At the r²SCAN+rVV10 level, NiPdSe4 (P2/m, no. 10) shows a vertical distance between the top and bottom atoms of a layer of 2.64 Å, a layer strain upon isolation from the bulk of -2.0 %, an interlayer distance in the bulk crystal of 4.92 Å and a d_min (interlayer, atom to atom) of 3.12 Å.
According to r²SCAN+rVV10, GeTe (R-3m, no. 166) has a vertical distance between the top and bottom atoms of a layer of 1.55 Å, a layer strain upon isolation from the bulk of -2.8 %, an interlayer distance in the bulk crystal of 4.10 Å and a d_min (interlayer, atom to atom) of 2.95 Å.
At the r²SCAN+rVV10 level, Ce3IBr7 (P3m1, no. 156) shows a vertical distance between the top and bottom atoms of a layer of 3.68 Å, a layer strain upon isolation from the bulk of 0.6 %, an interlayer distance in the bulk crystal of 6.47 Å and a d_min (interlayer, atom to atom) of 3.91 Å.
At the r²SCAN+rVV10 level, Ca2Bi10O17 (P1, no. 1) shows a vertical distance between the top and bottom atoms of a layer of 7.07 Å, an interlayer distance in the bulk crystal of 9.47 Å and a d_min (interlayer, atom to atom) of 3.09 Å.
According to r²SCAN+rVV10, RuOF2 (Immm, no. 71) has a vertical distance between the top and bottom atoms of a layer of 2.55 Å, an interlayer distance in the bulk crystal of 4.18 Å and a d_min (interlayer, atom to atom) of 2.91 Å.
At the r²SCAN+rVV10 level, Pd2GeO6 (C2/m) shows a vertical distance between the top and bottom atoms of a layer of 1.99 Å, a layer strain upon isolation from the bulk of -0.3 %, an interlayer distance in the bulk crystal of 4.35 Å and a d_min (interlayer, atom to atom) of 2.91 Å.
At the r²SCAN+rVV10 level, CrSbSe4 (C2/m) shows a vertical distance between the top and bottom atoms of a layer of 3.10 Å, an interlayer distance in the bulk crystal of 5.97 Å and a d_min (interlayer, atom to atom) of 3.61 Å.
According to r²SCAN+rVV10, PtSeS (R-3m, no. 166) has a vertical distance between the top and bottom atoms of a layer of 2.58 Å, a layer strain upon isolation from the bulk of -0.6 %, an interlayer distance in the bulk crystal of 5.37 Å and a d_min (interlayer, atom to atom) of 3.25 Å.